Within LDA, rhombohedral Cd1 Hg1 S1 Te1 (space group R3m, no. 160) is found to have a mean atomic volume of 29 Å³/atom. orthorhombic Mo1 P2 (space group Cmc21, no. 36) was studied in r²SCAN, where its mean atomic volume equals 15 Å³/atom.